Calculated properties

We ran r2SCAN+rVV10 on the band of the antisymmetric Si-H stretch of SiH3 bonded to Si (mixed with the antisymmetric Si-H stretch of SiH3 bonded to C; one mode per cell) at the reacting site after the step Si2H6(g) → SiH3* + SiH3* (at the two atoms of one dimer (bare Si and bare C)) on Si(001)-(2×1) slab with the remaining surface sites passivated by hydrogen (2.4 nm² per periodic cell) (remark: the product may have lower forms) and found that its ν̃_harm is 2208 cm⁻¹, its ν_anh (Morse estimate) is 2131 cm⁻¹ and its harmonic wavenumber after deuteration (H → D) is 1595 cm⁻¹.

When the band of the antisymmetric N-C stretch of CH3 bonded to N (mixed with the rock of CH3 bonded to N; one mode per cell) at the reacting site before the step NMe2* → MeN=CH2* + H* (earlier: NMe2 is adsorbed alone) on uncovered (110) face of molybdenum (1.1 nm² per periodic cell) is calculated with rev-vdW-DF2 (remark: such values missed their lab check in r2SCAN+rVV10), the ν̃_harm is 1078 cm⁻¹.

We ran r²SCAN on C_Al-C_Al in corundum (alumina) (charge +4, Ci symmetry, local vibrational mode: the 5th highest of 6, mostly of atoms other than the defect's C and C) (remark: its lab check passed, but had no case like this) and found that its ν_harm is 1039 cm⁻¹ and its harmonic LVM frequency ω of the doubly ¹³C-labeled defect (both ¹²C replaced) is 1038 cm⁻¹.

We ran r2SCAN+rVV10 on the band of the rock of CH3 bonded to three Ru (the lower in wavenumber of 2 such; one mode per cell) at the reacting site after the step GaMe3 → GaMe2* + Me* on uncovered (0001) face of ruthenium (1.0 nm² per periodic cell) (remark: such values missed their lab check in r2SCAN+rVV10; the product may have lower forms) and found that its ν̃_harm is 429 cm⁻¹ and its harmonic wavenumber after deuteration (H → D) is 322 cm⁻¹.

We ran rev-vdW-DF2 on the band of the Si-O stretch of OH bonded to Ga and Si (one mode per cell) at the reacting site after the step O-SiH2(NHtBu)* + H2O → O-SiH2(OH)* + tBuNH2 (earlier: SiH2(NHtBu)2 binds at O-H and loses NHtBu as tBuNH2) on amorphous InGaZnO4 with 6.9 OH/nm² (1.2 nm² per periodic cell) (remark: such values missed their lab check in r2SCAN+rVV10; one small patch, and a learned potential made the glass; the product may have lower forms) and found that its ν̃_harm is 786 cm⁻¹.

We ran r2SCAN+rVV10 on a gain peak (mostly the antisymmetric N-H stretch of hydrogen-bonded NH2 bonded to Si) in the infrared difference spectrum (after less before, reacting groups only, field normal to the surface, 20 cm-1 line width) of the step Ru(dmbd)(CO)3 → Ru(dmbd)(CO)2* + CO (dmbd = 2,3-dimethylbutadiene) on β-Si3N4(0001) with 6.0 NH2/nm² and 6.0 NH/nm² (1.5 nm² per periodic cell) (remark: such values missed their lab check in r2SCAN+rVV10; the product may have lower forms) and found that its ν̃_harm is 3633 cm⁻¹.

We ran r2SCAN+rVV10 on a loss peak (mostly the O-H stretch of OH bonded to Hf; the higher in wavenumber of 2 such) in the infrared difference spectrum (after less before, reacting groups only, field normal to the surface, 20 cm-1 line width) of the step Hf-O-H* + Zr(NMe2)4 → Hf-O-Zr(NMe2)3* + HNMe2 (earlier: HfCl4 binds at O-H and loses Cl as HCl, then H2O replaces the grafted group's Cl with OH, releasing HCl (three times)) on (101)-oriented alpha-cristobalite SiO2 with 4.9 Q3 Si-OH surface sites per nm² (1.6 nm² per periodic cell) (remark: such values missed their lab check in r2SCAN+rVV10; the product may have lower forms) and found that its ν̃_harm is 3928 cm⁻¹.

When the band of the antisymmetric deformation of CH3 bonded to N (mixed with the umbrella of CH3 bonded to N; 17 modes per cell) at the reacting site after the step Hf(NMe2)4 → Hf(NMe2)3* + NMe2* on bare AlN(10-10) (0.9 nm² per periodic cell) is calculated with HSE06-D3(BJ) (remark: the product may have lower forms), the harmonic freq. (intensity-weighted avg.) is 1487 cm⁻¹.

We ran RPBE at r2SCAN's lattice on H_i-Mg_Hf in ferroelectric orthorhombic hafnium oxide (charge -1, C1 symmetry, local vibrational mode: the 2nd highest of 2, a bend or wag of H across its bond to O) and found that its ν_harm is 865 cm⁻¹.

When the band of the rock of CH3 bonded to N (the 2nd highest in wavenumber of 4 such; 2 modes per cell) at the reacting site after the step SiMe3(NMe2) → SiMe3* + NMe2* on bare (0001) surface of hexagonal La2O3 (1.2 nm² per periodic cell) is calculated with rev-vdW-DF2 (remark: such values missed their lab check in r2SCAN+rVV10; the product may have lower forms), the harmonic freq. (intensity-weighted avg.) is 1104 cm⁻¹.

When V_Si-P_Si in 4H-silicon carbide (4H polytype, charge -2, C1 but nearly Cs symmetry, local vibrational mode: the highest of 3 found about its light atoms, mainly a stretch of C-P) is calculated with HSE06 at r2SCAN's lattice, the ν_harm is 1043 cm⁻¹.

We ran r²SCAN on Be_i-Fe_Ga in α-gallium nitride (charge +2, Cs symmetry, local vibrational mode: the 2nd highest of 5) and found that its ν_harm is 820 cm⁻¹.

We ran r2SCAN+rVV10 on the band of the bend of CH bonded to two C and Ru (mixed with the C-C stretch of CH bonded to two C and Ru; the 3rd highest in wavenumber of 6 such; 2 modes per cell) at the reacting site after the step RuCp2 → Ru(C5H5)* + C5H5* on uncovered (111) face of copper (0.9 nm² per periodic cell) (remark: such values missed their lab check in r2SCAN+rVV10; the product may have lower forms) and found that its harmonic freq. (intensity-weighted avg.) is 1062 cm⁻¹.

We ran HSE06 on H_i-Mo_W in tungstenite (tungsten disulfide) [P63/mmc] (2H polytype, at the measured lattice, charge 0, Cs symmetry, local vibrational mode: the highest of 4, mainly a stretch of S-H) (remark: rough, as the stretch pulls hard on its neighbours) and found that its ν_harm is 2176 cm⁻¹.

When B_As in zinc blende gallium arsenide [F-43m] (charge -2, Td symmetry, local vibrational mode: the only one, 3-fold degenerate) is calculated with HSE06 at r2SCAN's lattice, the harmonic frequency calculated in the 64-atom host supercell with one k-point is 591 cm⁻¹.

When H_i-Be_B in cubic boron arsenide (charge 0, Cs symmetry, local vibrational mode: the 4th highest of 5, a bend or wag of H across its bonds to Be and As, in a phonon gap) is calculated with r²SCAN (remark: its lab check passed, but had no case like this), the ν_harm is 499 cm⁻¹ and the harmonic vibrational frequency of the deuterated defect (H → D) is 367 cm⁻¹.